Formula; Space group; Method; Remark; E_form [eV atom⁻¹]
Zr6ScGa2O3; C2/m; DFT (LDA); doubtful: it includes the strain energy of another functional's geometry; -1.58
ZrTa2C; Cmmm; r2SCAN+SOC; -; -0.51
BaSrW2O8; I-4m2; DFT-PBEsol; -; -2.66
HgMg3Se4; P-43m; DFT-PBEsol; -; -0.95
Na2CaMgAs2; P-4m2; DFT-PBEsol; -; -0.67
Cr3WSi8; C222; DFT-r2SCAN; -; -0.18
Ga3Al3N2As4; P3m1; revTPSS; doubtful: it includes the strain energy of another functional's geometry; -0.19
SrCaCu4Si4; Cmmm; DFT-PBEsol; -; -0.42